First-principles data

crystal & case & theory & remark & +1/0 CTL referenced to the VBM of amorphous Y2O3 [eV] \\
\hline
O-vacancy defect near the interface of an amorphous Y2O3 film on amorphous SiO2 & 4.3 Å into the amorphous SiO2 from interface 1, at a site bonded to 2 Si & DFT (r2SCAN) & one site in one model; one charge is only metastable; the same calculation in HSE06 missed its lab check & -0.06 \\